First-principles data

crystal; system; theory; remark; result
chlorine interstitial (Cl_i) in a-In-Ga-Zn-O with In:Ga:Zn = 3:2:1; at a site where it rests at charge -1 as a chloride ion, with Cl bonded to In at 2.56 Å, Zn at 2.64 Å, In at 2.94 Å, Fermi level at the conduction band minimum, against ½Cl2; hybrid DFT (HSE06); "a learned potential made the glass; not checked against measurements; one site in one model"; E_f (q = -1) -0.61 eV
CH2CH* on NiSi(010) (Ni/Si termination, cell with b < a < c); -; optB88-vdW//rev-vdW-DF2; the same calculation in rev-vdW-DF2 missed its lab check; formation energy with CH4(g) and H2(g) as reference states 1.37 eV
an interstitial O2 molecule in amorphous In-Ga-Zn oxide (In:Ga:Zn = 3:1:1); at a site beside a void where it rests at charge 0 as a triplet O2 molecule, with O bonded to no metal, and O bonded to no metal, Fermi level at the conduction band minimum, against O2 gas; DFT (r2SCAN); "a learned potential made the glass; not checked against measurements, and a related check on crystals missed; without dispersion; one site in one model"; "E_f (q = 0) 0.01 eV; E_f (q = -1) -0.28 eV; E_f (q = -2) -0.11 eV"
CHCHC on the mixed nitrogen/titanium-terminated TiN (100) surface; -; optB88-vdW//rev-vdW-DF2; the same calculation in rev-vdW-DF2 missed its lab check; formation energy with CH4(g) and H2(g) as reference states 5.09 eV